DFT results

* In3Ga2P2As3 (Imm2): PBE+D3(BJ) energy of mixing from Ga5P2As3 and In5P2As3 in the Imm2 structure 21.16 meV/atom